Q: What does RPBE//rev-vdW-DF2 give for WOF4* + Zn* → WOF3* + ZnF* on W(110) (remark: this method puts whole depositions too far uphill)?
A: The reaction energy (each species adsorbed separately) is -0.59 eV.

Q: What does r2SCAN give for N on O's site in amorphous Ga-Zn oxide (Ga:Zn = 2:1) (at an O site originally bonded to Ga at 1.81 Å, Ga at 1.88 Å, Zn at 1.99 Å) (remark: a learned potential made the glass; not checked against measurements, and a related check on crystals missed; one site in one model)?
A: The transition level above valence band (+1/-1) is 1.05 eV.

Task: estimate the r2SCAN+rVV10 result for an unsupported (111) nanosheet comprising 5 cationic layers of orthorhombic Pca21-HfO2 (polar axis c, 1×2 cell, with 1 × (O²⁻ added on the positive face and O²⁻ taken off on the negative face) per 90 Å² cell) (remark: not checked against measurements).
Answer: effective coordination number in cation layer 1 (counted from the polarization's positive face) 5.7, effective coordination number in cation layer 2 (counted from the polarization's positive face) 6.8, effective coordination number in cation layer 3 (counted from the polarization's positive face) 6.8, effective coordination number in cation layer 4 (counted from the polarization's positive face) 6.8 and effective coordination number in cation layer 5 (counted from the polarization's positive face) 5.6

Task: estimate the PBE0-D3(BJ)/SMD//B3LYP-D4 with no outer waters result for the formation of [Hg(NH3)2(H2O)3]²⁺ from [Hg(NH3)(H2O)5]²⁺ and NH3 with release of 2 H2O in aqueous solution (remark: the same calculation in ωB97M-V/SMD missed its lab check; the method's mean absolute error on like measurements is 8.8 log units).
Answer: log10 of the binding constant at 25 °C 14.4

Q: What does RPBE//r2SCAN+rVV10 give for the reaction NH3(g) → NH2* + H* (dissociative adsorption) at the two atoms of one dimer (bare Ge and bare Ge) on bare Si(001)-2×1 surface (2.36 nm² cell) (remark: not checked against measurements)?
A: The reaction energy (from the separated reactants to the product) is -0.41 eV.

Q: What does r2SCAN ΔSCF on r2SCAN+rVV10 geometries give for a surface N atom (bonded to H and Si, and to Hf of the adsorbate; accepting an H bond from N; 0.1 Å above the adsorbate-free surface's top heavy atom) beside the adsorbed product of the step N-Hf(NMe2)3* + NH3 → N-Hf(NH2)(NMe2)2* + HNMe2 (earlier: Hf(NMe2)4 binds at N-H and loses NMe2 as HNMe2) on β-Si3N4 (0001) facet functionalized with NH2 at 6.0/nm² and NH at 6.0/nm² (coverage 0.67 per nm²) (remark: its lab check passed, but had no case like this; the product may have lower forms)?
A: The core-level N 1s binding energy (from the vacuum level of the adsorbate-free surface, calibrated to one measured line) is 400.25 eV, the core-level N 1s binding-energy shift (relative to the substrate's own line) is -0.17 eV, the initial-state part of the N 1s shift (relative to the substrate's own line) is -0.27 eV and the final-state (screening) part of the N 1s shift (relative to the substrate's own line) is 0.10 eV.

Task: estimate the B3LYP-D4/C-PCM result for the first transition state in the aqueous oxidation of the Si-Si bond of Si(GeH3)(SiH3)(OH)-SiH3 (a cluster model of SiGe) by peracetic acid (3 further explicit waters, etchant at 1 mol/L, multistep oxidation; at this point: Si-O forms and 2 H transfers).
Answer: Si-Si distance (bond to the leaving group) 2.354 Å, magnitude of the imaginary frequency 78 cm-1, Si-O distance (forming bond) 2.188 Å and angle between the forming bond and the bond to the leaving group 82 degrees

Task: estimate the PBEsol ΔSCF on r2SCAN+rVV10 geometries result for an O atom (in ClMoO2; bonded to Mo; one of 2 alike) of the adsorbed product of the step O-H* + MoO2Cl2 → O-MoO2Cl* + HCl on Ge(100)-(2×1), with one OH and one H on each dimer, and every OH on the same side of the row (coverage 0.78 per nm²) (remark: its lab check passed, but had no case like this; the product may have lower forms; less sure, as electrons probably drifted into a level that the hole pulls down).
Answer: core-level O 1s binding energy (from the vacuum level of the adsorbate-free surface, calibrated to one measured line) 535.29 eV

Q: What does r2SCAN give for the vacancy-H pair (V_W–H_i) in 2H-WSe2 (2H polytype, at the measured lattice, charge -1, atom: Se with 2 W at 2.48 Å, 2.6 Å from the defect) (remark: the ground state's spin is unsure)?
A: The Bader charge of Se (ground state) is -0.51 e and the change in the Bader charge of Se (from the perfect crystal) is 0.03 e.

Q: What does PW6B95-D3(BJ)//ωB97X-D3(BJ) give for the product complex for the gas-phase ligand-exchange reaction InCl3 + AlH3 → InHCl2 + AlH2Cl (singlet) (remark: not checked against measurements)?
A: The enthalpy at 298 K relative to the separated reactants is -205.3 kJ/mol.

Q: What does rev-vdW-DF2 give for MoF adsorbed on the Mo (321) facet (remark: this method missed its lab check)?
A: The formation energy (against Mo(s), HF(g) and H2(g)) is -1.18 eV.

Q: What does CCSD(T)//ωB97X-D3(BJ) give for the gas-phase dissociation Hacnac → CH3NHC(CH3)CHCO + CH3 (parent molecule: 4-methylamino-3-penten-2-one) (remark: not checked against measurements)?
A: The bond dissociation energy at 0 K is 3.65 eV.

Task: estimate the r2SCAN+rVV10//rev-vdW-DF2 result for SiH3N(C(CH3)(NCH(CH3)2))(CH(CH3)2) adsorbed on Si-terminated CoSi2(111) (remark: the same calculation in rev-vdW-DF2 missed its lab check).
Answer: adsorption energy (negative if bound) -1.12 eV and formation energy (against CH4(g), NH3(g), SiH4(g) and H2(g)) 6.28 eV

Task: estimate the scalar-relativistic r2SCAN result for a two-atom system of uncharged C and Cs in free space (lowest electronic state found, relative to the separate atoms) (remark: not checked against measurements).
Answer: interaction energy (1 Å apart) 69.43 eV, interaction energy (1.1 Å apart) 44.43 eV, interaction energy (1.2 Å apart) 28.05 eV, interaction energy (1.3 Å apart) 17.51 eV, interaction energy (1.4 Å apart) 10.79 eV and interaction energy (1.5 Å apart) 6.495 eV

Q: What does r2SCAN+rVV10 give for a metal-ferroelectric-metal stack of (001)-oriented P4mm BaTiO3 and Pt(001) electrodes at zero bias (16 cation planes thick, ending in TiO2 below and BaO above, fcc Pt strained to fit the film, abrupt single-domain model, polarized toward the top interface, reached by spontaneous reversal from the opposite polarity) (remark: not checked against measurements)?
A: The out-of-plane zero-field polarization of the structure in the film's middle is 38.8 μC/cm², the electric displacement field in the film's middle is 39.9 μC/cm², the out-of-plane strain in the film's middle (relative to the bulk at the same in-plane lattice) is 0.3 % and the mean out-of-plane polar cation-anion offset in the bulk is 0.14 Å.

Q: What does ωB97M-V//ωB97X-D3(BJ) give for anion dissociation (NbF5(OH2)⁻ → NbF4(OH2) + F⁻, gas phase) (remark: not checked against measurements)?
A: The dissociation energy at 0 K is 3.64 eV.

Q: What does DD-RSH-CAM + a hydrogenic model with r2SCAN's band mass give for K at an interstitial site (K_i) in rutile SnO2 (remark: a lower state may be missing; the host's gap may be too wide; this method missed its lab check)?
A: The transition level above valence band (+1/0) is 4.12 eV and the transition level below conduction band (+1/0) is 0.03 eV.

Q: What does r2SCAN give for an O atom (bonded to 1 In, 1 Ga and 2 Zn; 3.32 Å from the defect) at an O vacancy (charge +2; the missing O was bonded to 1 In, 1 Ga and 1 Zn; nearest metals Ga at 2.3 Å, In at 2.5 Å, Zn at 2.7 Å, Ga at 2.7 Å and Ga at 3.2 Å) in am-InGaZnO4 (remark: such values missed their lab check; a learned potential made the glass)?
A: The quadrupole coupling C_Q of ¹⁷O is 1.86 MHz and the field-gradient asymmetry η is 0.74.

Task: estimate the HSE06 on r2SCAN geometries result for an extra Mg atom in ordinary-density amorphous SiO2 built by bond switching (charge +2, Fermi level at mid-gap, mean over cells' lowest sites) (remark: not checked against measurements; the glass is a bond-switching model).
Answer: solution energy (against a free Mg atom) -2.02 eV

Task: estimate the ωB97M-V//r2SCAN+rVV10 result for atomic S adsorbed on α-cristobalite SiO2(101) with 2.4 OSiMe3 and 2.4 OH per nm² (coverage 0.61 per nm²) (remark: not checked against measurements; distant slab atoms move, so it may depend on the cell's size; one of several forms of this termination; at best metastable, as a reacted form is lower in r2SCAN+rVV10).
Answer: adsorption energy (negative if bound) -0.71 eV

Q: What does B2GP-PLYP-D3(BJ)//ωB97X-D3(BJ) give for the capture of a free electron by vapor-phase MoCl2(CO) with dissociation to MoCl2⁻ + CO (remark: not checked against measurements; a ground state's spin is unsure)?
A: The thermochemical threshold energy at 0 K is -1.28 eV.

Q: What does PBEsol give for a 4-atom Pt cluster on TiN(111), with a full layer of NH in the places of the next N (lowest form found, unreacted with the surface) (remark: the same calculation in r2SCAN+rVV10 missed its lab check; rests on an intact structure that is metastable against reacting with the surface; the program warned about an electronic state; an idealized termination)?
A: The binding energy per atom against free atoms (positive if bound) is 4.10 eV.

Q: What does transition-state theory on ωB97M-V//PBE0-D3(BJ) give for the gas-phase reaction SiH(NMe2)3 + HF → SiF(NMe2)3 + H2 (remark: not checked against measurements; the barrier from the reactants' complex may be much higher)?
A: The log10 of the rate per molecule in s⁻¹ under 100 Pa of the co-reactant (200 °C) is -9.2, the log10 of the rate per molecule in s⁻¹ under 100 Pa of the co-reactant (300 °C) is -7.1 and the log10 of the rate per molecule in s⁻¹ under 100 Pa of the co-reactant (400 °C) is -5.6.

Task: estimate the RPBE//r2SCAN+rVV10 result for the ligand transfer F* + Hhfac → hfac* + HF, which hands hfac to a top Hf atom (originally bonded to 6 F) on amorphous HfOF2 (a-HfOF2) (1.39 nm² cell) (remark: not checked against measurements; one site of one small amorphous model).
Answer: adsorption energy before reaction (negative if bound) -0.01 eV, reaction energy (from the separated reactants to the separated products) 0.78 eV, reaction energy (from the separated reactants to the adsorbed products, before desorption) 1.00 eV, desorption energy of the gaseous product -0.22 eV and reaction energy (from the separated reactants to the separated products, in the surface's lowest form found) 0.37 eV